crystal, system, theory, remark, harmonic vibrational wavenumber ν̃ [cm⁻¹], harmonic band position after H → D exchange [cm⁻¹]
α-cristobalite SiO2(101) with a single-silanol density of 4.9 nm⁻², "band of the O-H stretch of hydrogen-bonded OH bonded to Si (one mode per cell) at the reacting site before the step O-MoCl4* + BEt3 → O-MoEtCl3* + BEt2Cl (earlier: MoCl5 binds at O-H and loses Cl as HCl), 1.6 nm² surface cell", r2SCAN+rVV10, such values missed their lab check in r2SCAN+rVV10, 3634, 2649